r2SCAN meta-GGA gives a Mg–C defect pair (Mg(Hf)–C(O)) in monoclinic HfO₂ in P2₁/c, monoclinic (charge -2, on the O site with 3 Hf at 2.04 to 2.14 Å, atom: C with 1 O at 1.59 Å and 3 Hf at 2.15 to 2.33 Å, part of the defect) a C Bader charge q (ground state) of -0.99 e.